First-principles data

DFT (r2SCAN) gives HfVCr (Imma) an imaginary part of the dielectric constant due to interband transitions at 3 eV of 18 and an imaginary part of the dielectric constant due to interband transitions at 5 eV of 7.8.
DFT (r2SCAN) gives NiCuGaAl (F-43m) a CIELAB lightness L* of 81, a redness (a*) of -1, a CIE b* of -2 and a CIELAB chroma C* of 3.
DFT (r2SCAN) predicts that ScNiGa (Pnma) has a reflectivity for light of wavelength 450 nm of 51 %, a reflectivity for light of wavelength 550 nm of 53 %, a reflectivity for light of wavelength 633 nm of 54 % and a reflectivity for light of wavelength 650 nm of 54 %.
r²SCAN+U+rVV10 gives PbMn<sub>5</sub>Cl<sub>12</sub> (C2/m) an electron occupation of the 6s subshell per lead atom of 2.0, a centroid of the occupied Pb 6s PDOS (E<sub>VBM</sub> = 0) of -6.00 eV, an electron occupation of the 6p subshell per lead atom of 1.3, an electron occupation of the 3d subshell per manganese atom of 5.2, a centroid of the occupied Mn 3d PDOS (E<sub>VBM</sub> = 0) of -2.83 eV and an electron occupation of the 3p subshell per chlorine atom of 5.6.
r²SCAN+rVV10 shifted to the HSE06 gap predicts that Tl<sub>2</sub>PbTe<sub>2</sub> (R-3m) has a calculated absorption threshold measured from the band-gap energy of 0.66 eV, a direct optical absorption onset E<sub>onset</sub> at 10 μm⁻¹ of 1.67 eV, a linear absorption coefficient (direct transitions, 589 nm) of 54 per μm and an ideal PCE at 0.5 μm absorber thickness (direct transitions only) of 15.1 %.
DFT (r2SCAN) predicts that BaPdGa3 (I4mm) has a Ba 5d projected DOS at the Fermi level (states/eV per Ba atom) of 0.49, a Pd 4d projected DOS at the Fermi level (states/eV per Pd atom) of 0.21, a Ga 4s projected DOS at the Fermi level (states/eV per Ga atom) of 0.057 and a Ga 4p projected DOS at the Fermi level (states/eV per Ga atom) of 0.38.
DFT (r2SCAN) predicts that AgAu<sub>7</sub>In<sub>2</sub>Bi<sub>2</sub> (C2/m) has an Au–In nearest-neighbor distance of 2.71 Å, an Au–Bi nearest-neighbor distance of 2.86 Å, an Ag–Au nearest-neighbor distance of 2.93 Å and an Au–Au nearest-neighbor distance of 2.93 Å.
DFT (r2SCAN) gives ZrBi (P2<sub>1</sub>3) a Zr–Bi nearest-neighbor distance of 3.01 Å.
r²SCAN+rVV10 predicts that La8PtP3Te4 (R-3m) has a d ln M/d ln V of 2.63 and a bulk modulus of 65.5 GPa.
DFT (r2SCAN) gives YPb<sub>3</sub> (Pm-3m) an electron occupation of the 4d subshell per yttrium atom of 2.0, an E<sub>F</sub>-referenced center of mass of the occupied Y 4d partial DOS of -2.44 eV, an electron occupation of the 6s subshell per lead atom of 1.7, an E<sub>F</sub>-referenced center of mass of the occupied Pb 6s partial DOS of -8.52 eV, an electron occupation of the 6p subshell per lead atom of 2.4 and an E<sub>F</sub>-referenced center of mass of the occupied Pb 6p partial DOS of -2.77 eV.
DFT (r2SCAN) gives Ca<sub>4</sub>AuBi (P2<sub>1</sub>/m) a σ<sub>abs</sub>/V for a small spherical nanoparticle in water at λ = 400–700 nm of 24 μm²/μm³ and a σ<sub>abs</sub>/V for a small spherical nanoparticle in water at λ = 700–1350 nm of 7.8 μm²/μm³.
r²SCAN+rVV10 predicts that ordered AgIn<sub>0.5</sub>Al<sub>0.5</sub>Se<sub>2</sub> (I-4) has an average Bader volume of Ag of 23.5 Å^3, an average Bader volume of In of 20.8 Å^3, an average Bader volume of Al of 6.3 Å^3 and an average Bader volume of Se of 33.3 Å^3.